DFT results

| crystal | space group | functional | electronic DOS in a window of about ±0.4 eV centered on the Fermi energy [states/eV per atom] |
|---|---|---|---|
| In6N3PAs2 | P31m | r²SCAN | 0.126 |